Calculated properties

We ran rev-vdW-DF2 on free-standing 2H-MoS2 monolayer with Cr at the Mo site and found that its most stable charge with Fermi level in mid gap is 0.00 e. When Ti on Se's site in free-standing monolayer 2H-WSe2 is calculated with rev-vdW-DF2, the most stable charge with Fermi level in mid gap is 0.00 e.